{"formula": "NbVCl6", "sg": "P-31m, No. 162", "xc": "r2SCAN+U+rVV10", "Debye velocity vD [km s⁻¹]": 1.87, "maximum sound velocity over all directions [km s⁻¹]": 4.92, "speed of the slowest acoustic mode in its slowest direction [km s⁻¹]": 1.30, "acoustic impedance Z (polycrystal) [MRayl]": 9.3, "minimum lattice thermal conductivity at room temperature (Cahill model) [W/m-K]": 0.43}